GGA-PBEsol run on Cu adatom on Ni(2 ML)/Cu(100), pseudomorphic (remark: the added element's arrangement is assumed) finished: energy change for site exchange with a surface atom = 0.330 eV
r2SCAN+rVV10 run on single Ir adatom on Ir(111) with a 3:1 Ir:Ge mixed surface layer (remark: the adatom is metastable, as it's lower once it enters or rearranges the surface; the adatom is partly embedded, or the surface buckles under it; the added element's arrangement is assumed) finished: energy change for site exchange with a surface atom = -2.245 eV
RPBE run on Ir/Co(10-10) (single adatom) finished: energy change for site exchange with a surface atom = -0.508 eV